Calculated properties

hydroxylated α-Al2O3(0001) with 15.3 bridging OH per nm², reaction O-H* + Ti(C5Me5)(OMe)3 → O-Ti(C5Me5)(OMe)2* + MeOH (first ligand exchange), periodic cell with a 1.37 nm² cross section / rev-vdW-DF2//r²SCAN+rVV10 (remark: r2SCAN+rVV10 missed its lab check on barriers) / activation barrier (from the adsorbed state): 1.23 eV / transition-state energy (relative to the separated reactants): 0.28 eV / overall barrier (largest rise from any state to a later one, desorption included): 1.23 eV
diamond cubic Si (space group Fd-3m), Zn on Si's site next to interstitial O, net spin 1 μB at charge -1 and 0 μB at charge -2 / hybrid DFT (HSE06) (remark: the pair isn't bound at some charges) / mass-weighted displacement ΔQ between the charge states (-1/-2): 4.38 amu^½ Å / largest displacement of an atom between the charge states (-1/-2): 0.85 Å
unmodified tantalum (110), ordered monolayer of the phosphonic acid C10H6F17O3P (R-PO(OH)2 → RPO3* + H2, R = 1H,1H,2H,2H-perfluorodecyl), 2.61 molecules per square nanometre, with 1 in the computational cell / BEEF-vdW on rev-vdW-DF2 geometries (remark: this kind of calculation missed its lab check; such changes were mostly too negative) / change in work function on coating: -1.31 eV
O vacancy near the Si(001)/SiO2 boundary (model no. 3), 1.8 Å into the amorphous SiO2 from interface 1, site bonded to 2 Si, E_F at the VBM of Si, vs. O2 molecules / HISS (remark: one site in one model; not checked against measurements) / formation energy (charge 0): 5.44 eV
H-terminated Si0.5Ge0.5(100)-(2×1) with one H per dimer atom, etch step (*Ge)(*Si)(*SiH)Ge(OH) + H2O(g) + H2O(g) → (*Ge)(*SiH)Ge(OH)2 + *SiH + H2O(g) (H2O breaking the Ge-Si back bond, with a second H2O as the proton's relay), bond cleavage at the Ge initially bound to O (1.81 Å), Si (2.40 Å), Si (2.48 Å) and Ge (2.45 Å), the broken bond being 2.40 Å long, 1.22 nm² cell / HSE06-D3(BJ)//r²SCAN+rVV10 (remark: its k-points omit Γ, so the gap may be too wide; one random arrangement of the alloy) / computed gap of the thin slab with its surface states (before the step): 2.04 eV / highest occupied level of the slab (before the step, relative to vacuum): -5.27 eV / lowest unoccupied level of the slab (before the step, relative to vacuum): -3.23 eV / computed gap of the thin slab with its surface states (at the transition state): 1.91 eV / computed gap of the thin slab with its surface states (after the step, with any gaseous product gone): 2.15 eV / highest occupied level of the slab (after the step, with any gaseous product gone, relative to vacuum): -5.40 eV
a-InGaO (In:Ga = 1:5), In atom (neighbours O at 2.07, 2.09, 2.10, 2.11 and 2.33 Å; nearest metal Ga at 2.99 Å; 2.66 Å from the defect) at interstitial H (charge +1; as a hydroxyl; nearest metals Ga at 2.3 Å, In at 2.4 Å, Ga at 2.5 Å, In at 2.7 Å and Ga at 2.8 Å) / LAK ΔSCF on r²SCAN geometries (remark: not checked against measurements; a learned potential made the glass; without the cell's charged background, about 0.2 eV higher per unit of positive charge) / core-level In 3d binding-energy shift (relative to its element's mean in the defect-free film): -0.13 eV
amorphous In2O3, O atom (bonded to 3 In; 1.76 Å from the defect) at interstitial H (charge -1; as a hydroxyl; nearest metals In at 2.4 Å, In at 2.6 Å, In at 2.6 Å, In at 2.9 Å and In at 2.9 Å) / HSE06 on r²SCAN geometries (remark: such values missed their lab check; a learned potential made the glass; it may ionize in a larger cell; metals trap two of the electrons, and in HSE06 such forms are almost never as stable as charge +1; includes a lasting rearrangement of the glass) / quadrupole coupling C_Q of ¹⁷O: 5.39 MHz
zinc-blende indium phosphide (space group F-43m), pair made of a hydrogen interstitial defect and substitutional nitrogen on the phosphorus site, charge +1, C3v symmetry, local vibrational mode: the 2nd highest of 4, a bend or wag of H across its bond to N, 2-fold degenerate / DFT (r2SCAN) / harmonic wavenumber: 803 cm-1 / harmonic wavenumber (64-site cell, one k-point): 808 cm-1 / harmonic wavenumber (D in place of the defect's H): 599 cm-1 / harmonic wavenumber (¹⁵N in place of ¹⁴N at the defect's N): 801 cm-1
dimolybdenum carbide (space group Pbcn), chromium diffusing by the vacancy mechanism, replacing molybdenum, paired with a molybdenum vacancy, with a < c < b / optB86b-vdW on r²SCAN geometries (remark: not checked against measurements) / solute-vacancy binding energy (positive if they attract): 0.13 eV
aluminum nitride (space group P6_3mc), Al-site Cd at an a+c mixed threading dislocation (TMD), b = (1/3)⟨11-23⟩, u = [0001], gliding on (1-100), lowest-energy core of those found, linear defect density 1/(10.0 Å) / HSE06 on r²SCAN geometries (remark: the same calculation in r2SCAN missed its lab check in Si; may not be converged with the cell's size) / binding energy to the dislocation (positive if they attract, charge -1): 2.21 eV / binding energy to the dislocation (positive if they attract, charge 0): 3.08 eV
MgZn7Se8 (space group F-43m), substitutional phosphorus on the selenium site, ordered alloy, 16e site, 3Zn+1Mg neighbours, mean bond 2.47 Å, P at -0.4 eV and Se at -1.5 eV relative to their elemental phases, under the growth that favours the defect most / r²SCAN with HSE06 band edges (remark: not checked against measurements) / formation energy with Fermi level at valence band top (charge +2): 1.41 eV / formation energy with Fermi level at valence band top (charge +1): 1.34 eV / formation energy with Fermi level at valence band top (charge -1): 2.04 eV / formation energy with Fermi level in mid gap: 0.80 eV
monoclinic zirconia, oxygen interstitial, total spin moment of 1 μB in the -1 charge state and 0 μB in the -2 charge state / r²SCAN + one-dimensional multiphonon theory with HSE06 coupling (remark: one charge is never the lowest (negative U); such values missed their lab check badly, and real capture can be far faster) / direct multiphonon capture cross-section at 300 K (electron capture at charge -1): 1e-18 cm²
gaseous GeCl2(OH), name: dichloro(hydroxo)germanium / G0W0@ωB97X-D3(BJ)//ωB97X-D3(BJ) (remark: not checked against measurements) / binding energy of occupied level 13 (counted from the highest, with levels of like energy grouped): 16.2 eV / binding energy of occupied level 14 (counted from the highest, with levels of like energy grouped): 16.6 eV / binding energy of occupied level 15 (counted from the highest, with levels of like energy grouped): 18.9 eV / binding energy of occupied level 16 (counted from the highest, with levels of like energy grouped): 25.2 eV / binding energy of occupied level 17 (counted from the highest, with levels of like energy grouped): 25.8 eV / binding energy of occupied level 18 (counted from the highest, with levels of like energy grouped): 31.6 eV
TaN(100) (cubic, clean, distorted), surface N atom (bonded to 4 Ta, and to Hf of the adsorbate; 0.2 Å above the adsorbate-free surface's top heavy atom) beside intact adsorbed Hf(NMe2)4, adsorption density 0.65 nm⁻² / PBEsol ΔSCF on r²SCAN+rVV10 geometries (remark: its lab check passed, but had no case like this; the thin slab distorts; the surface is metastable, as it has a lower form; the slab is probably too thin, so it may be 0.4 eV off) / core-level N 1s binding energy (from the Fermi level, calibrated to one measured line): 397.96 eV / core-level N 1s binding-energy shift (relative to the substrate's own line): -0.68 eV
non-crystalline SiOₓ of composition x = 1.75 (Si40O70 cell), reaction Si-Si + NH3 → Si-NH2 + H-Si of one molecule with one Si-Si bond, at one 2.37 Å bond picked for a low transition state, with the attacked Si bonded to 2 O and 2 Si, and the leaving Si to 3 O and 1 Si at angles of 103°, 112° and 117° to the bond, in the product / r²SCAN+rVV10 (remark: the glass is a bond-switching model; other bonds change too) / Bader charge of the attacked Si: 2.27 e / Bader charge of the leaving Si: 3.15 e / Bader charge of the molecule's N: -1.66 e / Bader charge of the transferred H: -0.69 e
enol-Hacac adsorbed on clean TaC(100), intact molecule, surface coverage 0.78 nm^-2 / r²SCAN+rVV10 (remark: this method missed its lab check) / adsorption energy (negative if bound): -2.07 eV
the reaction CHCHC* → CHC* + CH* on Ir(100) / RPBE//rev-vdW-DF2 (remark: not checked against measurements) / reaction energy (each species adsorbed separately): -0.76 eV
ferroelectric LiNbO3 (space group R3c), K on Nb's site / DD-RSH-CAM / highest stable charge: 4 e / lowest stable charge: -4 e
amorphous Ga-Zn oxide (Ga:Zn = 5:1), O atom (bonded to 3 Ga; 3.18 Å from the defect) at an O vacancy (charge +2; the missing O was bonded to 3 Ga; nearest metals Ga at 1.9 Å, Ga at 2.2 Å, Ga at 2.3 Å, Ga at 3.0 Å and Ga at 3.5 Å) / DFT (r2SCAN) (remark: such values missed their lab check; a learned potential made the glass) / quadrupole coupling C_Q of ¹⁷O: 6.27 MHz / field-gradient asymmetry η: 0.43
a-GaZnO (Ga:Zn = 2:1), O atom (neighbours Ga at 1.90 Å (which has 4 O), Zn at 1.98 Å (4 O), Zn at 2.05 Å (4 O), Zn at 2.10 Å (4 O); 1.75 Å from the defect) at an O vacancy (charge +2; the missing O was bonded to 2 Ga and 2 Zn; nearest metals Ga at 1.8 Å, Zn at 2.3 Å, Zn at 2.6 Å, Ga at 2.6 Å and Zn at 3.0 Å), broadening of 1 eV, energy axis shifted so the ZnO peak matches experiment / r²SCAN with half a core hole (remark: such values missed their lab check; a learned potential made the glass; includes a lasting rearrangement of the glass) / onset of the O K-edge absorption (where the cross-section reaches 0.25 Mb): 531.90 eV / centroid of the O K-edge absorption (over 528 to 548 eV): 538.85 eV / peak energy of the O K-edge absorption (1st of 3 peaks): 533.3 eV / peak energy of the O K-edge absorption (2nd of 3 peaks): 537.7 eV / peak energy of the O K-edge absorption (3rd of 3 peaks): 542.3 eV
single Ir interstitial in amorphous SiOₓ, x = 1.5, E_F = (E_VBM + E_CBM)/2 / HSE06 on r²SCAN geometries (remark: not checked against measurements; the glass is a bond-switching model; no lower charge was tried) / most stable charge state: 0.00 e
Al2O3 layer on the 4H-SiC(0001) surface, Al atom (bonded to 2 O at 1.77 to 1.94 Å, 1 C at 1.98 Å and 1 Al at 2.62 Å; 1.5 Å from the defect's centre; 1.2 Å into the amorphous Al2O3 from the interface at the C face (000-1) of 4H-SiC) at an O vacancy (charge 0; 1.8 Å into the amorphous Al2O3 from the interface at the C face (000-1) of 4H-SiC) in a stack / PBEsol ΔSCF on HSE06 geometries (remark: atoms' shifts narrowly missed their lab check; one small model of the interface; the frozen core made Al's shifts 12% off in test molecules) / core-level Al 2p binding-energy shift (relative to the same atom without the defect): -0.53 eV / initial-state part of the Al 2p shift (relative to the same atom without the defect): -0.09 eV / final-state (screening) part of the Al 2p shift (relative to the same atom without the defect): -0.44 eV
perovskite SrTiO3/SrZrO3 (110) superlattice, 3:1 cation-layer sequence, relaxed to zero stress, P21, a_pc ≤ b_pc / r²SCAN+rVV10 (remark: not checked against measurements) / lattice constant a: 3.926 Å / lattice constant b: 3.968 Å / lattice constant c: 3.979 Å / volume per formula unit: 61.99 Å³ / mean bond angle at the anions that join octahedra: 166.9 degrees / largest deviation of a cell angle from 90°: 0.1 degrees
wurtzite gallium nitride, substitutional tantalum on the gallium site, charge +1, spin 1/2, about Cs symmetry, nucleus: Ga with 4 N at 1.92 to 1.96 Å, 3.27 Å from the atom with the most spin, mean of 2 alike / DD-PBE0 on HSE06 geometries / quadrupole coupling eQVzz/h of ⁶⁹Ga: 11.8 MHz / net spin on the atom (in its Voronoi cell): 0.014 electrons
baddeleyite-type hafnium oxide, pair made of an oxygen interstitial and substitutional niobium on the hafnium site, charge 0, spin 1/2, about C1 symmetry, nucleus: Nb with 7 O at 1.93 to 2.33 Å, part of the defect, 3.66 Å from the atom with the most spin / hybrid DFT (HSE06) (remark: not checked against measurements; this charge is never the stable one) / quadrupole coupling eQVzz/h of ⁹³Nb: -76.6 MHz / field-gradient asymmetry η: 0.65
6-fold site of α-AlF3(01-12), reaction AlH3* → Al vacancy + AlH3(g) at a top Al atom (originally bonded to 6 F), lateral cell area of 1.92 nm² / ωB97M-V//r²SCAN+rVV10 (remark: not checked against measurements) / desorption energy of the etch product: 4.23 eV
cubic Y2O3 (space group Ia-3), Mn on Y's site, charge +1, spin 3/2, on the Y site with 6 O at a mean 2.28 Å, about S6 symmetry, nucleus: Mn with 6 O at 1.99 to 2.00 Å, part of the defect and with the most spin / r²SCAN on HSE06 geometries (remark: transition-metal guests' couplings missed their lab check; the orbital term is left out, and may be large) / isotropic ⁵⁵Mn hyperfine coupling a: -108 MHz / axial ⁵⁵Mn hyperfine coupling b (A∥ = a + 2b): 6.09 MHz
NH2O⁻-induced Si–C bond scission in Si(OH)2F–CH3 (low-k OSG cluster model) in aqueous solution, associative pathway, 3 additional explicit waters, etchant concentration 1 mol/L / ωB97M-V/SMD//B3LYP-D4 (remark: this method missed its lab check; B3LYP-D4 and ωB97M-V disagree, so the saddle may be misplaced) / gas-phase electronic part of the Gibbs energy barrier at 25 °C: 185.5 kJ/mol / continuum solvation part of the Gibbs energy barrier at 25 °C: -38.2 kJ/mol / zero-point part of the Gibbs energy barrier at 25 °C: -9.9 kJ/mol / thermal enthalpy part of the Gibbs energy barrier at 25 °C: -2.8 kJ/mol / entropic (-TΔS) part of the Gibbs energy barrier at 25 °C: 9.5 kJ/mol
Mo(OH)Cl4* → MoOCl4* + H* on the Si-terminated Mo5Si3(110) surface / harmonic transition-state theory on rev-vdW-DF2 (remark: this method missed its lab check on barriers) / log10 of the forward rate constant in s⁻¹ (200 °C): 5.9 / log10 of the forward rate constant in s⁻¹ (300 °C): 7.1 / log10 of the forward rate constant in s⁻¹ (400 °C): 8.0 / log10 of the backward rate constant in s⁻¹ (300 °C, per site at unit coverages): 4.8
amorphous HfO2 layer between (001)-oriented Ti3AlC electrodes, O atom (bonded to 4 Hf at 2.09 to 2.49 Å; 3.9 Å from the defect's centre; 4.2 Å into the amorphous HfO2 from the electrode's outer plane) at interstitial O (1.2 Å outside the electrode's outer plane) in a stack / PBEsol ΔSCF on r²SCAN geometries (remark: atoms' shifts narrowly missed their lab check; one small model of the interface; includes a wider rearrangement of the stack; the stack's own moments are left out) / core-level O 1s binding-energy shift (relative to the same atom without the defect): 0.45 eV / initial-state part of the O 1s shift (relative to the same atom without the defect): 0.46 eV / final-state (screening) part of the O 1s shift (relative to the same atom without the defect): -0.01 eV
HZO (space group Pc), pair made of substitutional scandium on the hafnium site and substitutional aluminum on the hafnium site, polar orthorhombic phase, Hf and Zr in alternate (001) planes, charge -1, spin 1/2, about C1 symmetry, nucleus: Zr with 7 O at 2.02 to 2.33 Å, 2.33 Å from the atom with the most spin / PBEsol on HSE06 geometries (remark: this charge is never the stable one) / quadrupole coupling eQVzz/h of ⁹¹Zr: -41.1 MHz / net spin on the atom (in its Voronoi cell): -0.006 electrons
thermal ALD of CuAl2 on Al/Cu-terminated θ-CuAl2(101) from [Cu(iPr-amd)]2, then AlH(CH3)2, doses: 10 Pa for 2 s then 100 Pa for 10 s, with 5 s purges, iPr-amd: N,N'-diisopropylacetamidinate / a mean-field microkinetic model on optB88-vdW//rev-vdW-DF2 (worse than guessing on published processes) (remark: this model missed its lab check; growth from the precursor alone may be false; the precursor already loosens a ligand as it lands; the model has no sink for the precursor's carbon, so any that stays limits growth; saturation is unsure, as dense layers rebuild the surface; the cycles deposit an excess of the co-reactant's metal, off the film's composition, with solid AlN favoured; the amount may depend on the film's assumed reach; the co-reactant alone keeps depositing its own metal) / net Al growth per cycle (200 °C): 5600 atoms/nm² / net Cu growth per cycle (200 °C): 14 atoms/nm²